Simulation summary

formula & system & functional & remark & initial-state ΔBE(In 1s) vs. the In mean in the defect-free film [eV] & initial-state In 1s core-level shift (CLS) from the same atom's binding energy in the pristine structure [eV] \\
\hline
low-density amorphous InGaZnO4 (4.75 g/cm³) & In atom (bonded to 4 O; 2.71 Å from the defect) at interstitial H (charge -1; as a hydroxyl; nearest metals Zn at 2.5 Å, In at 2.7 Å, In at 2.7 Å, Ga at 2.9 Å and Ga at 3.6 Å) & DFT (r2SCAN) & not checked against measurements; a learned potential made the glass; it may ionize in a larger cell; metals trap two of the electrons, and in HSE06 such forms are almost never as stable as charge +1; without the cell's charged background, about 0.2 eV higher per unit of positive charge; with the core hole its sign may differ & -0.40 & -0.49 \\